Calculated properties

MACE-MPA-0 (machine-learned potential) run on rhombohedral lithium iron tin oxide LiFeSn2O6 (#146) (remark: not the ground state; without LO-TO splitting) finished: top optical phonon = 621 cm⁻¹
PBEsol run on monoclinic strontium copper bismuth selenide SrCuBiSe3 (#11) (remark: without LO-TO splitting) finished: top optical phonon = 182 cm⁻¹
r²SCAN run on orthorhombic BeHg2Se2Te (#44) (remark: without LO-TO splitting) finished: top optical phonon = 485 cm⁻¹
r2SCAN+D3(BJ) run on trigonal molybdenum chloride MoCl6 (#162), at p = 0.5 GPa (remark: without LO-TO splitting) finished: top optical phonon = 392 cm⁻¹
PBEsol run on cubic Ba2MgSeO6 (#225) (remark: without LO-TO splitting) finished: top optical phonon = 668 cm⁻¹
r²SCAN run on rhombohedral CaGeIn4Se8 (#160), at the lattice parameters of CaGeIn4S8 (remark: doubtful: a control may not isolate what it is meant to, or may not be quite as described; without LO-TO splitting) finished: top optical phonon = 258 cm⁻¹
PBEsol run on trigonal indium gallium arsenide InGa5As6 (#156) (remark: without LO-TO splitting) finished: top optical phonon = 270 cm⁻¹
PBEsol run on rhombohedral HgAsP (#160) (remark: without LO-TO splitting) finished: top optical phonon = 417 cm⁻¹
PBEsol run on monoclinic Cd3Ge3S2Se2Te2 (#8) (remark: doubtful: differences from other cells or methods may come from unequal k-meshes, smearings or other settings; without LO-TO splitting) finished: top optical phonon = 228 cm⁻¹
LDA run on CsScO2 (P63/mmc) (remark: without LO-TO splitting) finished: top optical phonon = 569 cm⁻¹
HSE03 run on rock salt TiC (#225) (remark: without LO-TO splitting) finished: top optical phonon = 532 cm⁻¹
rVV10 run on 1T-NbSe2, sheared by +5.4% between the [11-20] and [0001] axes (remark: without LO-TO splitting) finished: top optical phonon = 289 cm⁻¹
PBEsol run on Zn6TeS4Se (Cm) (remark: without LO-TO splitting) finished: top optical phonon = 326 cm⁻¹
PET-MAD-S 1.6+D3(BJ) (machine-learned potential) run on AlClBrI (P21/m) (remark: without LO-TO splitting) finished: top optical phonon = 553 cm⁻¹
PBEsol run on cubic ordered Cs0.75K0.25Au (#221) (remark: without LO-TO splitting) finished: top optical phonon = 70 cm⁻¹
PBEsol run on rhombohedral barium lanthanum tantalum oxide Ba2LaTaO6 (#148), (10-10) in-plane biaxial strain of +1.2% (remark: without LO-TO splitting) finished: top optical phonon = 764 cm⁻¹
r²SCAN run on tetragonal LaGe2NbO8 (#82) (remark: without LO-TO splitting) finished: top optical phonon = 779 cm⁻¹
r²SCAN run on Ti2TaMoNb2C6 (C2), -1.5% biaxial strain in the (001) plane, other dimensions held (remark: without LO-TO splitting) finished: top optical phonon = 740 cm⁻¹
PBEsol run on tetragonal calcium zirconium vanadium oxide CaZrV2O8 (#119) (remark: without LO-TO splitting) finished: top optical phonon = 905 cm⁻¹
PBEsol run on cubic magnesium zinc oxide Mg3ZnO (#221) (remark: without LO-TO splitting) finished: top optical phonon = 395 cm⁻¹
PET-OMAD-S (machine-learned potential) run on cubic aluminum telluride AlTe (#225), under uniaxial strain of -0.75% in the [001] direction (remark: without LO-TO splitting) finished: top optical phonon = 177 cm⁻¹
HSE06+D3 run on monoclinic YHTeSe (#6) (remark: without LO-TO splitting) finished: top optical phonon = 2406 cm⁻¹
MACE-MPA-0+D3(BJ) (machine-learned potential) run on monoclinic SiBr2Cl (#12), at p = 2 GPa (remark: without LO-TO splitting) finished: top optical phonon = 613 cm⁻¹
PBEsol run on hexagonal hafnium zirconium titanium nitride Hf2ZrTiN4 (#187) (remark: without LO-TO splitting) finished: top optical phonon = 670 cm⁻¹
PET-OMAD-S (machine-learned potential) run on rhombohedral Be3ZnS2Se2 (#160) (remark: without LO-TO splitting) finished: top optical phonon = 596 cm⁻¹
r²SCAN run on rhombohedral Cd4S2SeTe (#160), [1-100] axis strained by +1.5%, remaining dimensions unchanged (remark: without LO-TO splitting) finished: top optical phonon = 283 cm⁻¹
r²SCAN run on Al3PAs2 (Imm2) (remark: without LO-TO splitting) finished: top optical phonon = 423 cm⁻¹
PET-MAD-S 1.6 (machine-learned potential) run on cubic calcium indium fluoride CaInF6 (#225) (remark: without LO-TO splitting) finished: top optical phonon = 540 cm⁻¹
PET-OMat-S (machine-learned potential) run on tetragonal scandium telluride Sc2Te (#139), under biaxial strain of +3% in the (001) plane, other dimensions fixed (remark: without LO-TO splitting) finished: top optical phonon = 248 cm⁻¹
LDA run on RhB (P63/mmc) (remark: without LO-TO splitting) finished: top optical phonon = 591 cm⁻¹
PBEsol run on orthorhombic ZrSc2Pt3Pd3In3 (#44), (100) in-plane biaxial strain of +1% (remark: without LO-TO splitting) finished: top optical phonon = 220 cm⁻¹
PBEsol run on rhombohedral Nb2V3Fe intermetallic (#166), under biaxial strain of +3% in the (0001) plane, other dimensions fixed (remark: without LO-TO splitting) finished: top optical phonon = 371 cm⁻¹